formula & space group & system & functional & remark & result \\
\hline
O-site vacancy in amorphous quaternary In–Ga–Zn–O, In:Ga:Zn = 3:1:1 & - & 168-atom sample no. 2 & HSE06 (relaxed in HSE06) + transition-state theory with r²SCAN prefactors & a learned potential made the glass; not checked against measurements & activation energy of the defect's diffusivity (charge +2, 100 to 400 °C) 1.57 eV; log10 of the diffusivity's Arrhenius prefactor in cm²/s (charge +2, 100 to 400 °C) -1.7 \\
Si-I & - & substitutional In paired with an interstitial C atom (In$_{\mathrm{Si}}$–C$_{\mathrm{i}}$), charge -1 & DFT (r2SCAN) & such values missed their lab check; one k-point can split like atoms by about 0.3 eV; the frozen core may make Si's shifts 10 to 20% too large & initial-state Si 2p binding-energy shift from the perfect crystal (one atom 3.7 Å from the defect's centre) -0.50 eV; initial-state Si 2p binding-energy shift from the perfect crystal (mean over 2 atoms 4.0 Å from the defect's centre) -0.43 eV; initial-state Si 2p binding-energy shift from the perfect crystal (one atom 4.1 Å from the defect's centre) -0.36 eV; initial-state Si 2p binding-energy shift from the perfect crystal (mean over 2 atoms 4.4 Å from the defect's centre) -0.27 eV; initial-state Si 2p binding-energy shift from the perfect crystal (mean over 2 atoms 4.7 Å from the defect's centre) -0.46 eV \\
pristine TiN(100) & - & reaction MoCl5 → MoCl4* + Cl* at a full inhibitor layer of ethanol (bound by EtOH → C2H5O* + ½ H2; 6.7 per nm²), less one molecule per cell,, 1.78 nm² cell, gas at 10 Pa & transition-state theory on r²SCAN+rVV10 & not checked against measurements; a product has no bond to the surface, and might desorb; from a constrained structure, not a true saddle; its electronic state is in doubt; the product can fall back, so it assumes a further step that takes 1 s; with estimated vibrations & log10 of the net rate per site in s⁻¹, ignoring competing reactions (250 °C) -8.2; log10 of the net rate per site in s⁻¹, ignoring competing reactions (400 °C) -6.3; log10 of the net rate per site in s⁻¹, ignoring competing reactions (550 °C) -5.0 \\
dried amorphous SiO2, with strained, exposed Si and 1.4 free OH per nm² & - & reaction O-H* + SiMe3(NMe2) → O-SiMe3* + HNMe2 (first ligand exchange), 1.45 nm² cell & ωB97M-V//r²SCAN+rVV10 with a CCSD(T) cluster correction & not checked against measurements; a more strongly bound state lies off this path; one patch of a glass that a learned potential made & adsorption energy before reaction (negative if bound) -1.02 eV \\
anatase TiO2 with 2 Er for Ti and 1 O vacancy in 16 formula units & - & lowest arrangement found, stress-free, space group Pm, the ideal anatase cell's axes a ≤ b, single domain at 0 K and fixed strain & DFT (LDA) & the same calculation in r2SCAN+rVV10 missed its lab check; the anatase cell is probably only metastable; functionals disagree on whether it's polar; the cell is polar, so this may be a frozen ferroelectric's response & permittivity between fields of ±1 MV/cm (along a) 62.7; polarization induced by 1 MV/cm (along a) 5.47 μC/cm²; energy density stored at 1 MV/cm (along a) 2.28 J/cm³ \\
CH3O adsorbed on Si-terminated CoSi2(111) & - & - & optB88-vdW//rev-vdW-DF2 & the same calculation in rev-vdW-DF2 missed its lab check & formation energy (against CH4(g), H2O(g) and H2(g)) 0.20 eV \\
HfSi(210) surface reaction CH$_2$NH$_2$* → CHNH$_2$* + H* (Si-terminated slab, cell edges b < c < a) & - & - & harmonic transition-state theory on RPBE//rev-vdW-DF2 & - & log10 of the forward rate constant in s⁻¹ (200 °C) 4.9; log10 of the forward rate constant in s⁻¹ (300 °C) 6.3; log10 of the forward rate constant in s⁻¹ (400 °C) 7.3; log10 of the backward rate constant in s⁻¹ (300 °C, per site at unit coverages) 5.1 \\
unsupported (111) nanosheet comprising 5 cationic layers of orthorhombic Pca21-ZrO$_2$ & - & polar axis c, with 5 H2O taken up on each face per 46 Å² cell & PBEsol on r²SCAN+rVV10 geometries & the same calculation in r2SCAN+rVV10 missed its lab check; includes the effect of the field from its faces' net charge & energy change from the bare film (per H2O taken up, negative if favorable) -1.050 eV \\
F-decorated (6.8 atoms/nm²) fcc Cu(111)/hcp Ru(0001) interface & - & listed from the bottom up, matched at 13:12 surface cells, strained by up to 1.4%, each crystal's close-packed rows turned from the last one's by 16° & DFT (r2SCAN) & an idealized interface; a lower structure may exist & mean Bader charge of the interlayer's F atoms -0.73 e; shortest F-Cu distance 2.00 Å; shortest F-Ru distance 2.32 Å \\
amorphous In-Ga-Zn-O (In:Ga:Zn = 10:1:1) & - & In atom (neighbours O at 2.13, 2.19, 2.20, 2.24 and 2.26 Å; H at 1.89 Å; nearest metal Ga at 3.23 Å; 1.89 Å from the defect) at an O vacancy holding two H (charge +2; as one H on metal and a hydroxyl; the missing O was bonded to 2 In, 1 Ga and 1 Zn; nearest metals In at 2.1 Å, Zn at 2.2 Å, In at 2.2 Å, Ga at 2.4 Å and Ga at 3.7 Å) & LAK ΔSCF on r²SCAN geometries & not checked against measurements; a learned potential made the glass; without the cell's charged background, about 0.2 eV higher per unit of positive charge & core-level In 3d binding-energy shift (relative to its element's mean in the defect-free film) 0.23 eV \\
gaseous GeHCl & - & name: chlorogermylene & PBE0-D3(BJ)//ωB97X-D3(BJ) & not checked against measurements & adiabatic ionization energy 9.28 eV; vertical electron affinity 1.17 eV; adiabatic electron affinity 1.34 eV; anion vertical detachment energy 1.46 eV \\
Si vacancy at the Lu-terminated LuSi(010) surface (CrB structure) & - & ideal cut, lowest-energy termination & DFT (PBEsol) & not checked against measurements; uses lower magnetic states in which it wasn't relaxed; this ideal face wouldn't be stable in equilibrium & effective formation energy (against the bulk, stoichiometric crystal at 300 °C) 1.80 eV \\
zinc-blende InP & F-43m, cubic & Re on the In site (Re$_{\mathrm{In}}$) & r²SCAN+rVV10 with HSE06 band edges & a charge may not be stable & highest stable charge 2 e \\
amorphous InGaZnO4 of low density (5.24 g/cm³) & - & Zn atom (bonded to 3 O and 1 H; to 5 O without the defect; 1.63 Å from the defect) at an O vacancy holding one H (charge -1; as H on metal; the missing O was bonded to 1 In, 1 Ga and 1 Zn; nearest metals Zn at 1.6 Å, Ga at 2.1 Å, In at 2.7 Å, In at 3.6 Å and In at 3.7 Å) & DFT (r2SCAN) & such values missed their lab check; a learned potential made the glass; metals trap two of the electrons, and in HSE06 such forms are almost never as stable as charge +1; includes a lasting rearrangement of the glass & quadrupole coupling C_Q of ⁶⁷Zn -23.2 MHz; field-gradient asymmetry η 0.11 \\
monoclinic Ga$_2$O$_3$ & - & Au on the Ga site (Au$_{\mathrm{Ga}}$), charge 0, on the Ga site with 6 O at 1.94 to 2.07 Å & DFT (r2SCAN) & - & Bader charge of O (one atom 3.4 Å from the defect's centre) -1.29 e; Bader charge of Ga (mean over 4 atoms 3.4 Å from the defect's centre) 1.91 e \\
WOCl$_4$ on Ru(0001) with one hcp-hollow O per four surface Ru atoms in a (2×2) arrangement & - & coverage 0.99 per nm², intact & r²SCAN+rVV10 & at best metastable, as a reacted form is lower in r2SCAN+rVV10 & shortest bond from adsorbate Cl to surface Ru 2.45 Å; shortest bond from adsorbate O to surface Ru 2.20 Å; shortest bond from adsorbate W to surface O 2.02 Å; largest change in W-Cl bond length on adsorption 0.333 Å; largest change in W-O bond length on adsorption 0.074 Å \\
single gas-phase pair of neutral Sc and Ir atoms & - & lowest electronic state found, head-on collision, by centre-of-mass energy & scalar-relativistic ωB97M-V & not checked against measurements & distance of closest approach (at 300 eV) 0.846 Å; distance of closest approach (at 1000 eV) 0.628 Å; distance of closest approach (at 3000 eV) 0.4473 Å \\
single gas-phase pair of neutral N and Ru atoms & - & lowest electronic state found, positive if the Ru end is positive & scalar-relativistic r²SCAN & - & dipole moment (1 Å apart) -2.07 D; dipole moment (1.1 Å apart) -1.34 D; dipole moment (1.2 Å apart) -0.58 D; dipole moment (1.3 Å apart) 0.16 D; dipole moment (1.4 Å apart) 0.86 D \\
the reaction SiH2F* → SiHF* + H* on W(110) & - & - & rev-vdW-DF2 & this method missed its lab check & activation barrier from the adsorbed reactant 0.04 eV \\
an O vacancy in amorphous In-Ga-Zn oxide (In:Ga:Zn = 4:1:1) & - & 174-atom sample no. 6 & HSE06 (relaxed in HSE06) & a learned potential made the glass; not checked against measurements; the highest saddle's energy is only estimated & long-range migration barrier from the deepest site (charge +2) 1.07 eV \\
β-Si3N4 & P63/m & P on N's site, charge +2, C3 symmetry, atom: the defect's P, with 1 N and 3 Si as neighbours & RPBE at r²SCAN's lattice & - & single-atom (Einstein) wavenumber (stiffest axis, with all other atoms held) 500 cm-1 \\
TaNI$_3$* on the N-terminated ε-TaN(10-11) surface & - & - & optB88-vdW//rev-vdW-DF2 & the same calculation in rev-vdW-DF2 missed its lab check; some starts fell apart, so it may be short-lived & formation energy (against Ta(s), HI(g), NH3(g) and H2(g)) -7.83 eV \\
amorphous In-Zn oxide (In:Zn = 1:3) & - & O atom (neighbours Zn at 1.93 Å (which has 4 O), Zn at 2.02 Å (4 O), Zn at 2.04 Å (4 O), Zn at 2.20 Å (4 O); H at 2.30 Å; 2.3 Å from the defect) with the most spin in its sphere at an O vacancy holding two H (charge +1; as two H on metals; the missing O was bonded to 4 Zn; nearest metals Zn at 1.7 Å, Zn at 2.0 Å, Zn at 2.5 Å, Zn at 3.2 Å and Zn at 3.5 Å) & DFT (r2SCAN) & a learned potential made the glass; the structure isn't a minimum in HSE06; this form is never the stable one in HSE06 & isotropic ¹⁷O hyperfine coupling -36.0 MHz; principal ¹⁷O hyperfine value (smallest in size) -1.0 MHz; principal ¹⁷O hyperfine value (middle in size) -2.0 MHz; principal ¹⁷O hyperfine value (largest in size) -104 MHz \\
OH adlayer/C49-TiSi$_2$(021) (Si-terminated, a < c < b) & - & 1.36 nm² cell & RPBE//rev-vdW-DF2 & not checked against measurements & mean formation energy per adsorbate (0.7 per nm², against H2O(g) and H2(g)) -0.90 eV; mean formation energy per adsorbate (2.2 per nm², against H2O(g) and H2(g)) -0.86 eV; mean formation energy per adsorbate (3.7 per nm², against H2O(g) and H2(g)) -0.82 eV; mean formation energy per adsorbate (5.9 per nm², against H2O(g) and H2(g)) -0.77 eV; mean formation energy per adsorbate (7.4 per nm², against H2O(g) and H2(g)) -0.75 eV \\
gaseous RuO(OH) & - & name: hydroxooxoruthenium & ωB97M-V//ωB97X-D3(BJ) & a ground state's spin is unsure & Ru 4d share of the orbital emptied by vertical ionization 38 %; Ru 5s share of the orbital emptied by vertical ionization 37 %; O 2p share of the orbital emptied by vertical ionization 20 %; share of the orbital emptied by vertical ionization that lies outside the free atoms' occupied shells 5 %; root-mean-square radius of the orbital emptied by vertical ionization 1.5 Å \\
the gas-phase dissociation MeN=CH2 → CH3NCH + H & - & parent molecule: N-methylmethanimine & r²SCAN-D4//ωB97X-D3(BJ) & not checked against measurements & bond dissociation energy at 0 K 3.93 eV \\
Si–H bond scission in SiHF$_2$-H by F⁻(aq) & - & 3 further explicit waters, etchant at 1 mol/L, associative path & ωB97M-V/C-PCM//B3LYP-D4 & this method missed its lab check & Gibbs energy barrier at 25 °C (largest rise from the reactants or any minimum reached first) 96.5 kJ/mol; log10 of the Eyring rate per bond in s⁻¹ (25 °C, 1 mol/L of etchant) -4.1 \\
a 5-atom Mo cluster on bare RuO2(110) & - & unreacted with the surface & DFT (PBEsol) & the same calculation in r2SCAN+rVV10 missed its lab check; a larger cell may hold a lower, longer shape; rests on an intact structure that is metastable against reacting with the surface; the slab's magnetism may be an artefact & energy of the heaped or upright form less the flat-lying form -0.62 eV \\
NH$_2$/OH/NH-terminated amorphous Si$_2$N$_2$O (1.7, 3.4 and 3.4 groups/nm², respectively) & - & PH3 adsorbed, 1.18 nm² cell & transition-state theory on optB88-vdW//r²SCAN+rVV10 & not checked against measurements; one patch of a glass that a learned potential made; the slab has a lower form & Arrhenius activation energy of molecular desorption (250 °C) 0.27 eV; log10 of the rate constant of molecular desorption in s⁻¹ (150 °C) 11.1; log10 of the rate constant of molecular desorption in s⁻¹ (250 °C) 11.8; log10 of the rate constant of molecular desorption in s⁻¹ (350 °C) 12.2; log10 of the rate constant of molecular desorption in s⁻¹ (450 °C) 12.4 \\
the reaction CNH2* → NH2* + C* on Si-terminated TaSi2(10-12) & - & - & harmonic transition-state theory on RPBE//rev-vdW-DF2 & the surface itself rearranges & log10 of the forward rate constant in s⁻¹ (200 °C) 2.7; log10 of the forward rate constant in s⁻¹ (300 °C) 4.5; log10 of the forward rate constant in s⁻¹ (400 °C) 5.8; log10 of the backward rate constant in s⁻¹ (300 °C, per site at unit coverages) 0.2 \\
inward hopping of H at the Cu (110) facet & - & 1.8 H atoms/nm², from its most stable site on the surface to that up to 2.15 Å deep, no tunneling & rev-vdW-DF2 + harmonic transition-state theory & - & log10 of the rate constant in s⁻¹ (200 °C) 3.3; log10 of the rate constant in s⁻¹ (300 °C) 5.0; log10 of the rate constant in s⁻¹ (400 °C) 6.2 \\
C$_2$H$_4$(a) → 2 CH$_2$(a) over Rh(211) & - & - & r²SCAN+rVV10//rev-vdW-DF2 & the same calculation in rev-vdW-DF2 missed its lab check; the slab's lower magnetic state isn't used & activation barrier from the adsorbed reactant 1.17 eV; energy of the transition state relative to the gas-phase reactant -0.71 eV \\